Formula, Space group, Functional, Result
gray As, R-3m, "r²SCAN+D4, with independent particles", extinction coefficient κ of the film at a wavelength of 193 nm 2.68; n_film(193 nm) 0.91
Sr2YOsO6, P21/c, "r²SCAN with the gap of HSE06, with independent particles", extinction coefficient κ of the film at a wavelength of 193 nm 0.28; n_film(193 nm) 2.07
TbMnSi, Pnma, "r²SCAN, with independent particles", extinction coefficient κ of the film at a wavelength of 193 nm 2.04; n_film(193 nm) 1.68; thickness needed to block 193 nm light to OD 3 53 nm
MgRuF₆, R-3, "r²SCAN with the gap of HSE06, with independent particles", extinction coefficient κ of the film at a wavelength of 193 nm 0.65; n_film(193 nm) 1.99
Y₅InTe₄, I4/m, "r²SCAN+rVV10, with independent particles", extinction coefficient κ of the film at a wavelength of 193 nm 2.05; n_film(193 nm) 1.87
tavorite-type vanadium fluorophosphate, -, "r²SCAN+U with the gap of HSE06, with independent particles", extinction coefficient κ of the film at a wavelength of 193 nm 0.67; n_film(193 nm) 1.70
Nd₃Rh₂Ge₂, Pbcm, "r²SCAN, with independent particles", extinction coefficient κ of the film at a wavelength of 193 nm 2.10; n_film(193 nm) 1.53; thickness needed to block 193 nm light to OD 3 52 nm
FeIr₄Al₅, P4/mmm, "r²SCAN, with independent particles", extinction coefficient κ of the film at a wavelength of 193 nm 1.35; n_film(193 nm) 2.33
RbHg₂In₄, I4/mmm, "r²SCAN+rVV10, with independent particles", extinction coefficient κ of the film at a wavelength of 193 nm 1.34; n_film(193 nm) 0.39; thickness needed to block 193 nm light to OD 3 90 nm
Ag₈Zn₂Ga, C2/m, "r²SCAN, with independent particles", extinction coefficient κ of the film at a wavelength of 193 nm 1.29; n_film(193 nm) 1.07; thickness needed to block 193 nm light to OD 3 87 nm
MgGaAl, Pnma, "r²SCAN, with independent particles", extinction coefficient κ of the film at a wavelength of 193 nm 2.16; n_film(193 nm) 0.29
ZnSnBiAs, R3m, "r²SCAN+rVV10, with independent particles", extinction coefficient κ of the film at a wavelength of 193 nm 2.10; n_film(193 nm) 0.94
Tb3Sb5O12, I-43m, "r²SCAN with the gap of HSE06, with independent particles", extinction coefficient κ of the film at a wavelength of 193 nm 0.89; n_film(193 nm) 2.32
MgMn₂Si₂, I4/mmm, "r²SCAN, with independent particles", extinction coefficient κ of the film at a wavelength of 193 nm 2.01; n_film(193 nm) 1.65
Sc₃SnB, Pm-3m, "r²SCAN+rVV10, with independent particles", extinction coefficient κ of the film at a wavelength of 193 nm 1.96; n_film(193 nm) 1.05; thickness needed to block 193 nm light to OD 3 57 nm
Fe₃Se₈, R-3, "r²SCAN, with independent particles", extinction coefficient κ of the film at a wavelength of 193 nm 1.40; n_film(193 nm) 1.96